DFT (PBEsol) gives RuCuAl [F-43m] a compression modulus of 161 GPa.